Calculated properties

We ran r²SCAN on a free-standing 1.12 nm thick (112) film of TaAs (I41md) (10 atomic layers, unlike faces with the top one Ta-terminated) (remark: magnetic here, unlike the bulk, perhaps spuriously; functionals differ widely on its moments) and found that its N(EF) is 0.227 states/(eV atom). We ran r2SCAN-D4//ωB97X-D3(BJ) on the gas-phase EI fragmentation InCl(AsH3) + e⁻ → [In(AsH3)]⁺ + Cl + 2e⁻ (remark: not checked against measurements) and found that its thermodynamic energy threshold E_thr at 0 K is 9.85 eV. When a defect pair of a nitrogen atom occupying an oxygen lattice site and a nitrogen atom occupying an oxygen lattice site in baddeleyite-type hafnia (charge +3, at a 3-fold site of O, C1 symmetry, atom: one of the defect's two N, with 1 N and 3 Hf as neighbours) is calculated with r²SCAN, the highest local vibrational mode (LVM) frequency with only this atom allowed to move is 1337 cm-1, the Einstein wavenumber along the intermediate principal axis (all other atoms fixed) is 442 cm-1 and the single-atom vibrational frequency in the softest direction with all other atoms frozen is 312 cm-1. When the reaction N-H* + Hf(MeCp)2Me2 → N-Hf(MeCp)2Me* + CH4 (Hf(MeCp)2Me2 = dimethylbis(methylcyclopentadienyl)hafnium) at a full inhibitor layer of acetic acid (bound by AcOH + NH2* → C2H3O2* + NH3; 4.3 per nm²), less one molecule per cell, on amorphous Si3N4 with 4.3 NH2 and 4.3 NH per 100 Å² of surface (1.16 nm² cell, gas at 10 Pa) is calculated with transition-state theory on optB88-vdW//r2SCAN+rVV10 (remark: not checked against measurements; crowded by its periodic images; its edge-sharing tetrahedra may be unusually reactive; one patch of a glass that a learned potential made; the slab has a lower form; with estimated vibrations), the log10 of the net rate per site in s⁻¹ at 150 °C, ignoring competing reactions is -11.0, the log10 of the net rate per site in s⁻¹ at 250 °C, ignoring competing reactions is -9.4 and the log10 of the net rate per site in s⁻¹ at 350 °C, ignoring competing reactions is -8.3.